Computed values

Calculations on the reaction iPr-dad* → CH3CH(CH3)NCHCNCH(CH3)CH3* + H* on Co/Si-terminated CoSi2(110) (iPr-dad: 1,4-diisopropyl-1,4-diazabutadiene) with rev-vdW-DF2 yield a C-H distance in the transition state (breaking bond) of 1.71 Å, a magnitude of the transition state's imaginary frequency (rigid slab) of 684 cm-1, a net Bader charge on the adsorbate in the transition state of -1.86 e and a zero-point correction to the forward barrier of -0.19 eV.